Computed values

bare AlN(10-10) surface, N atom (bonded to 2 C and Hf, and to Al of the surface; one of 3 alike) of intact adsorbed Hf(NMe2)4, θ = 0.59 nm⁻²; r2SCAN on r2SCAN+rVV10 geometries (remark: partly dissociated, with a bond stretched by over 18%); ground-state q_Bader(N) -1.42 e; Bader charge of N with the core hole (hole charge included) -1.29 e; adsorbate Bader electron gain in the core-hole state (overstates charge transfer) 0.19; spread of initial-state N 1s binding-energy shifts over like sites (maximum minus minimum) 0.26 eV
beta-Ga2O3 (010) (clean surface), N atom (in C4H12NSi; bonded to 2 C and Si, and to Ga of the surface) of reacted SiMe2(NMe2)2 (split into C4H12NSi (on Ga and O) and C2H6N (on Ga)), θ = 0.73 nm⁻²; r2SCAN on r2SCAN+rVV10 geometries (remark: the surface is metastable, as it has a lower form; other products may be lower); ground-state q_Bader(N) -1.46 e; Bader charge of N with the core hole (hole charge included) -1.30 e; adsorbate Bader electron gain in the core-hole state (overstates charge transfer) 0.22